Calculated properties

## La4LuSc3O12 (P-1), +2% uniaxial strain along [001], other dimensions held
PET-MAD-S 1.6 (machine-learned potential) results
strain energy per atom: 3.635 meV/atom
applied uniaxial stress (σ > 0 for tension): 4.213 GPa

## Cd3Br4Cl2 (P-1), -2.4% biaxial strain in the (100) plane
rev-vdW-DF2 results
strain energy per atom: 6.970 meV/atom
mean in-plane stress σ_∥ (positive = tensile): -1.543 GPa

## HfZr (P-6m2), -4.5% biaxial strain in the (0001) plane
PET-OMAD-S (machine-learned potential) results
strain energy per atom: 41.93 meV/atom
mean in-plane stress σ_∥ (positive = tensile): -7.022 GPa

## W2MoSi6 (C222), +2.4% uniaxial strain along [100], other dimensions held
PET-OMAD-S (machine-learned potential) results
strain energy per atom: 8.972 meV/atom
applied uniaxial stress (σ > 0 for tension): 8.734 GPa

## Mo₆PtAl (Pm3̄, no. 200), uniaxial strain ε = +1.5% along [110]
PET-OMat-S (machine-learned potential) results
strain energy per atom: 2.212 meV/atom
applied uniaxial stress (σ > 0 for tension): 3.088 GPa

## ordered GaTe₀.₅Se₀.₅, two-dimensional structure, strained +0.5% along both in-plane axes
PBEsol results
strain energy per atom: 0.157 meV/atom
average in-plane stress (tensile positive): 0.364 N/m

## ordered PdSi₀.₅Ge₀.₅ (P2₁, no. 4), uniaxial strain ε = -3% along [010]
PET-MAD-S 1.6 (machine-learned potential) results
strain energy per atom: 5.603 meV/atom
applied uniaxial stress (σ > 0 for tension): -4.111 GPa

## Fe₄Ni (Fmmm, no. 69), (001) plane strained biaxially by +1%
PET-OMat-S (machine-learned potential) results
strain energy per atom: 1.954 meV/atom
mean in-plane stress σ_∥ (positive = tensile): 2.689 GPa

## Co₂Ni₃CuAl₆ (Cm, no. 8), uniaxial strain ε = -1.5% along [001]
PET-OMat-S (machine-learned potential) results
strain energy per atom: 1.741 meV/atom
applied uniaxial stress (σ > 0 for tension): -3.115 GPa

## Ga₃Al₃N₂P₄ (Cm, no. 8), (010) plane strained biaxially by +1.6%, remaining dimensions unchanged
LDA results
remark: doubtful
strain energy per atom: 6.647 meV/atom

## sodium selenite (Na₂SeO₃) (P321, no. 150), (0001) plane strained biaxially by +2.25%
PET-OMat-S (machine-learned potential) results
strain energy per atom: 4.582 meV/atom
mean in-plane stress σ_∥ (positive = tensile): 2.050 GPa

## BaSrZr₂O₆ (R3m, no. 160), (0001) plane strained biaxially by +2.25%
MACE-MPA-0 (machine-learned potential) results
strain energy per atom: 12.35 meV/atom
mean in-plane stress σ_∥ (positive = tensile): 5.703 GPa

## Zn2SSe (P3m1), +1.5% uniaxial strain along [11-20]
rSCAN results
strain energy per atom: 1.137 meV/atom
applied uniaxial stress (σ > 0 for tension): 1.314 GPa

## TiNbAlC (P3̄m1, no. 164), uniaxial strain ε = +3.6% along [0001]
PET-OMAD-S (machine-learned potential) results
strain energy per atom: 12.59 meV/atom
applied uniaxial stress (σ > 0 for tension): 7.986 GPa

## tungsten disulphide (WS₂), two-dimensional structure, strained +1.6% along both in-plane axes
PBE results
strain energy per atom: 7.693 meV/atom
average in-plane stress (tensile positive): 2.658 N/m

## W₂MoO₉ (Cmmm, no. 65), (001) plane strained biaxially by +1.6%, remaining dimensions unchanged
PBEsol results
strain energy per atom: 10.18 meV/atom
mean in-plane stress σ_∥ (positive = tensile): 6.980 GPa

## ordered NiSn₀.₇₅Si₀.₂₅ (Pm, no. 6), (010) plane strained biaxially by -1.5%
MACE-MPA-0 (machine-learned potential) results
strain energy per atom: 1.292 meV/atom
mean in-plane stress σ_∥ (positive = tensile): -0.929 GPa

## In₂Ga₃AlAs₆ (Cm, no. 8), (001) plane strained biaxially by +1%
MACE-MPA-0 (machine-learned potential) results
strain energy per atom: 1.463 meV/atom
mean in-plane stress σ_∥ (positive = tensile): 0.899 GPa

## Eu3GaO (Pm-3m), +3% uniaxial strain along [111]
SevenNet-0 (machine-learned potential) results
strain energy per atom: 4.034 meV/atom
applied uniaxial stress (σ > 0 for tension): 1.765 GPa

## ferroelectric orthorhombic hafnia, (001) plane strained biaxially by +2%, remaining dimensions unchanged
PET-MAD-S 1.6 (machine-learned potential) results
strain energy per atom: 13.79 meV/atom
mean in-plane stress σ_∥ (positive = tensile): 9.073 GPa

## InGa3P4 (R3m), -2.4% uniaxial strain along [1-100]
PET-OMat-S (machine-learned potential) results
strain energy per atom: 4.363 meV/atom
applied uniaxial stress (σ > 0 for tension): -2.619 GPa

## Ti2TaC2Si (P63mc), +0.75% biaxial strain in the (0001) plane
MACE-MPA-0 (machine-learned potential) results
strain energy per atom: 1.626 meV/atom
mean in-plane stress σ_∥ (positive = tensile): 2.811 GPa

## CuAlSiSe₄ (I4̄, no. 82), (001) plane strained biaxially by +1.5%
LDA results
strain energy per atom: 2.286 meV/atom
mean in-plane stress σ_∥ (positive = tensile): 1.072 GPa

## MgCd₅Se₃Te₃ (P3m1, no. 156), +1% [0001] uniaxial strain, lateral dimensions fixed
PBEsol results
strain energy per atom: 0.519 meV/atom
applied uniaxial stress (σ > 0 for tension): 0.715 GPa

## SiGe (P3m1), -0.5% uniaxial strain along [1-100]
PET-OMAD-S (machine-learned potential) results
strain energy per atom: 0.167 meV/atom
applied uniaxial stress (σ > 0 for tension): -0.554 GPa

## Pb₃Cd₂Se₅ (C2/m, no. 12), (001) plane strained biaxially by +2%
PBEsol results
strain energy per atom: 6.397 meV/atom
mean in-plane stress σ_∥ (positive = tensile): 2.015 GPa

## SnCSi₂O₈ (C2, no. 5), (001) plane strained biaxially by -0.75%
MACE-MPA-0 (machine-learned potential) results
strain energy per atom: 0.221 meV/atom
mean in-plane stress σ_∥ (positive = tensile): -0.377 GPa

## Cu2O (Pn-3m), -1.5% uniaxial strain along [111]
PBE+U results
strain energy per atom: 0.122 meV/atom
applied uniaxial stress (σ > 0 for tension): -0.184 GPa

## smithsonite (ZnCO3) (R-3c), +1.6% biaxial strain in the (0001) plane, other dimensions held
MACE-MPA-0 (machine-learned potential) results
strain energy per atom: 4.716 meV/atom
mean in-plane stress σ_∥ (positive = tensile): 4.624 GPa

## Ga2AlPAs2 (P3m1), -1.2% uniaxial strain along [0001]
GFN1-xTB (tight binding) results
strain energy per atom: 0.871 meV/atom
applied uniaxial stress (σ > 0 for tension): -1.138 GPa

## niobium diselenide (NbSe₂), two-dimensional structure, strained +0.5% along both in-plane axes
PET-OMat-S (machine-learned potential) results
strain energy per atom: 0.536 meV/atom
average in-plane stress (tensile positive): 0.477 N/m

## Pt3ZnO6 (Cmmm), +1.5% uniaxial strain along [100], other dimensions held
PBEsol results
strain energy per atom: 2.474 meV/atom
applied uniaxial stress (σ > 0 for tension): 5.146 GPa